PBEsol predicts that the (11-20) face of Al<sub>2</sub>CTe (R3m, #160) (5.4 Å film) has a surface energy σ of 0.8 J/m².
PBE gives the (100) face of RuNiSi<sub>2</sub> (P2<sub>1</sub>, #4) (9.1 Å film) (remark: doubtful: it includes the strain energy of another functional's geometry) a surface energy σ of 2.4 J/m².
PET-OMat-S (machine-learned potential) gives the (110) face of NbW<sub>6</sub> (C2/m, #12) (4.4 Å film) a surface energy σ of 3.2 J/m².
r2SCAN gives the (010) face of monoclinic KO<sub>3</sub>Cl (8.4 Å film) a surface energy σ of 0.2 J/m².
PET-OMAD-S (machine-learned potential) predicts that the (10-10) face of Pb<sub>6</sub>S<sub>5</sub>Se (P-3m1, #164) (7.4 Å film) has a surface energy σ of 0.4 J/m².
MACE-MPA-0 (machine-learned potential) predicts that the (10-10) surface of Ag2In3 (P-3m1) (12.2 Å film) has a surface energy σ of 0.5 J/m².
PET-OMAD-S (machine-learned potential) gives the (010) face of MgAl<sub>4</sub> (P-1, #2) (4.7 Å film) (remark: doubtful) a surface energy σ of 1.0 J/m².
r2SCAN predicts that the (010) face of Ta<sub>2</sub>W<sub>2</sub>Mo (Cm, #8) (6.7 Å film) has a surface energy σ of 3.2 J/m².
PBEsol gives the (110) face of TaNb<sub>3</sub> (Fm-3m, #225) (9.3 Å film) a surface energy σ of 2.4 J/m².
PBE+D4 gives the (10-10) face of silver hydrogen fluoride (R-3m, #166) (5.6 Å film) (remark: doubtful: it includes the strain energy of another functional's geometry) a surface energy σ of 0.3 J/m².
r2SCAN gives the (010) face of IrMoO<sub>5</sub> (Amm2, #38) (7.9 Å film) (remark: doubtful: it includes the strain energy of another functional's geometry) a surface energy σ of 0.8 J/m².
LDA gives the (11-20) face of AuInTe<sub>2</sub> (P3m1, #156) (6.8 Å film) (remark: doubtful: it includes the strain energy of another functional's geometry) a surface energy σ of 0.3 J/m².
PET-OMat-S (machine-learned potential) predicts that the (001) face of Zr<sub>3</sub>VO<sub>8</sub> (Immm, #71) (3.4 Å film) has a surface energy σ of 1.6 J/m².
PBEsol gives the (110) face of chalcopyrite silver indium ditelluride (4.5 Å film) a surface energy σ of 0.3 J/m².
PBE predicts that the (010) face of LiAgCo<sub>2</sub>O<sub>4</sub> (C2/m, #12) (5.7 Å film) (remark: doubtful: it includes the strain energy of another functional's geometry) has a surface energy σ of 1.1 J/m².
PBE gives the (100) face of hafnium zirconate (P2<sub>1</sub>, #4) (5.0 Å film) (remark: doubtful: it includes the strain energy of another functional's geometry) a surface energy σ of 1.6 J/m².
WC gives the (010) face of GeSi<sub>2</sub>N<sub>4</sub> (P2<sub>1</sub>/m, #11) (5.9 Å film) (remark: doubtful: it includes the strain energy of another functional's geometry) a surface energy σ of 2.5 J/m².
PBEsol gives the (11-20) face of AlBN<sub>2</sub> (R3m, #160) (4.3 Å film) a surface energy σ of 1.8 J/m².
r2SCAN predicts that the (11-20) face of ScZnInO<sub>4</sub> (R3m, #160) (5.1 Å film) (remark: doubtful: it includes the strain energy of another functional's geometry) has a surface energy σ of 1.3 J/m².
LAK gives the (010) face of GaAl<sub>2</sub>Sb<sub>3</sub> (Imm2, #44) (6.5 Å film) (remark: doubtful: it includes the strain energy of another functional's geometry) a surface energy σ of 0.7 J/m².
PBE predicts that the (11-20) face of CuPt-ordered InGaSb<sub>2</sub> (6.7 Å film) (remark: doubtful: it includes the strain energy of another functional's geometry) has a surface energy σ of 0.4 J/m².
MS2 gives the (100) face of Ga<sub>4</sub>AlP<sub>4</sub>As (Imm2, #44) (5.8 Å film) (remark: doubtful: it includes the strain energy of another functional's geometry) a surface energy σ of 0.9 J/m².
Measurements on the (001) surface of NaBr (Fm-3m) find a surface energy of 0.178 J/m² ((001) face, extrapolated to 0 K, cleavage or contact angle). PBE+D3 gives the (001) face of rock salt sodium bromide (Fm-3m, #225) (14.8 Å film) (remark: doubtful: it includes the strain energy of another functional's geometry) a surface energy σ of 0.3 J/m².
PBE predicts that the (110) face of Sc<sub>2</sub>CN (P4/mmm, #123) (6.9 Å film) has a surface energy σ of 1.2 J/m².
MACE-MPA-0 (machine-learned potential) predicts that the (11-20) face of Y<sub>3</sub>C<sub>2</sub>I (P-3m1, #164) (5.6 Å film) has a surface energy σ of 1.2 J/m².
MACE-MPA-0 (machine-learned potential) gives the (100) face of Nb<sub>2</sub>Mo<sub>3</sub> (C2/m, #12) (6.5 Å film) a surface energy σ of 2.9 J/m².
PBEsol gives the (110) face of L10 iron platinum (P4/mmm, #123) (7.6 Å film) a surface energy σ of 2.6 J/m².
WC gives the (100) surface of Ga5As2Sb3 (Imm2) (4.2 Å film) (remark: doubtful: it includes the strain energy of another functional's geometry) a surface energy σ of 0.5 J/m².
PBEsol predicts that the (0001) face of Li<sub>5</sub>Sn<sub>2</sub> (R-3m, #166) (13.2 Å film) has a surface energy σ of 0.8 J/m².
PBE+U predicts that the (11-20) face of 2H-copper(I) gallium oxide (P6<sub>3</sub>/mmc, #194) (5.9 Å film) (remark: doubtful: it includes the strain energy of another functional's geometry) has a surface energy σ of 0.9 J/m².
PBE gives the (001) face of rutile vanadium(IV) oxide (4.3 Å film) a surface energy σ of 1.4 J/m².
r²SCAN+rVV10 gives the (11-20) surface of wurtzite ZnS (P63mc) (5.8 Å film) a surface energy σ of 0.7 J/m².